DFT results

| formula | system | method | remark | net Bader charge of the hafnium atom in the ground state [e] | Q_Bader of Hf (final state, incl. core-hole charge) [e] | change in adsorbate Bader electron population from the ground state to the core-hole state (overestimates electron transfer) |
|---|---|---|---|---|---|---|
| OH-terminated m-HfO2(-111) (terminal OH: 2.3 nm⁻², bridging OH: 2.3 nm⁻²) | Hf atom (in C8H18HfO2; bonded to 2 O, and to 3 O of the surface) of the adsorbed product of the step O-H* + O-Hf(OtBu)3* → (O)2Hf(OtBu)2* + tBuOH (earlier: Hf(OtBu)4 binds at O-H and loses OtBu as tBuOH), adsorbate coverage of 0.76 per nm² | r2SCAN on r2SCAN+rVV10 geometries | the product may have lower forms | 2.53 | 2.66 | 0.52 |